compound & system & functional & remark & polarization reversal barrier [meV per formula unit] & ferroelectric polarization Ps along c, half of the total reversal 2P_s [μC/cm²] \\
\hline
ZrO2 (Pca2₁) & (101)-oriented film under +1% epitaxial (biaxial) strain, coherent polarization switching through the tetragonal phase & DFT-PBEsol & not checked against measurements & 36.6 & 51.7 \\